Within ωB97M-V//PBE0-D3(BJ), gaseous [V(SMe)4]2 (remark: a ground state's spin is unsure) is found to have an open-shell broken-symmetry singlet energy relative to the triplet of 0.7 kJ mol⁻¹.
Within transition-state theory on r2SCAN+rVV10, the reaction [Cl]* + Hf(NMe2)4 → NMe2* + [Cl]Hf(NMe2)3 (Hf(NMe2)4 = tetrakis(dimethylamido)hafnium) at a full inhibitor layer of trichloro(propyl)silane (bound by Si(nPr)Cl3 → SiC3H7* + 3 Cl*; 1.3 per nm²) on bare W(110) (1.48 nm² cell, gas at 10 Pa) (remark: not checked against measurements; from a constrained structure, not a true saddle; with estimated vibrations) is found to have an Arrhenius activation energy at 250 °C, relative to the adsorbed state of 0.70 eV, a log10 of the prefactor of the reaction from the adsorbed state in s⁻¹ at 250 °C of 13.1, a log k (base 10, k in s⁻¹) for the surface reaction from the adsorbed state at 250 °C of 6.4 and a log10 of the reaction probability per impingement at T = 250 °C of -1.5.
Within r2SCAN-D4/SMD//B3LYP-D4, the aqueous cleavage of the Si-O bond of Si(OH)3-OB(OH)3⁻ (a cluster model of borosilicate glass) by water (helped by H3PO4) (3 extra explicit H2O, [etchant] = 1 M, associative pathway) (remark: this method missed its lab check) is found to have a ΔG(separated reactants → product complex) at 25 °C of -23.6 kJ mol⁻¹.
tetragonal (P42/nmc) HfO2 with Ta on 6.25% of the cation sites and N on 3.12% of the anion sites (stress-free, one quasi-random Hf30Ta2O62N2 cell) was studied in r2SCAN meta-GGA (remark: not checked against measurements; the tetragonal cell is distorted, and is tetragonal only on average), where its one third of the trace of the optical dielectric tensor equals 4.79.
The reaction O-H* + HfCpCl3 → O-Hf(C5H5)Cl2* + HCl (HfCpCl3 = trichloro(cyclopentadienyl)hafnium) at a full inhibitor layer of (dimethylamino)trimethylsilane (bound by SiMe3(NMe2) + H* → SiC3H9* + C2H7N; 2.8 per nm²) on OH-terminated amorphous SiO2 (4.1 OH nm⁻²) (1.45 nm² periodic slab, gas held at 10 Pa) was studied in transition-state theory on HSE06-D3(BJ)//r2SCAN+rVV10 (remark: not checked against measurements; one patch of a glass that a learned potential made; the slab has a lower form; with estimated vibrations), where its log10 of the net rate per site in s⁻¹ at 150 °C, ignoring competing reactions equals -21.0, its log10 of the net rate per site in s⁻¹ at 250 °C, ignoring competing reactions equals -17.5 and its log10 of the net rate per site in s⁻¹ at 350 °C, ignoring competing reactions equals -15.1.
The etch step *OH + *OH → *O + H2O(g) (H2O forming from OH and a neighbouring OH; once the site has reacted with 2 HF) on clean TiO2(110) (rutile) (in-plane supercell area: 1.15 nm2) was studied in transition-state theory on r2SCAN+rVV10 (remark: not checked against measurements; sensitive to the slab's thickness; the initial surface may have a lower form; the products lie above the transition state), where its log10 of the first-order rate constant k (s⁻¹) for crossing the barrier at 25 °C equals -8.9, its log10 of the first-order rate constant k (s⁻¹) for crossing the barrier at 250 °C equals 0.5 and its log10 of the first-order rate constant k (s⁻¹) for crossing the barrier at 600 °C equals 5.5.
Within rev-vdW-DF2//r2SCAN+rVV10, the reaction H* + H* → H2(g) (recombinative desorption) with one atom from each of two neighbouring top atoms that aren't dimerised (SiH-H and SiH-H) on H/Si(001)-(2×1) with ε∥ = −1.5% (2.29 nm² simulation cell) (remark: not checked against measurements) is found to have an overall reaction energy, products separated of 0.13 eV, an energy change of reaction up to the adsorbed products of 0.09 eV and a product desorption energy of 0.04 eV.
Within r2SCAN with semicore states, an O atom (bonded to 2 In, 1 Ga and 1 Zn at 1.97 to 2.26 Å) in amorphous InGaZnO4 generated with a cooling rate of 3 K/ps (pristine structure from quench run 1) (remark: such values missed their lab check; a learned potential made the glass) is found to have a ¹⁷O quadrupole coupling constant (C_Q) of 1.67 MHz.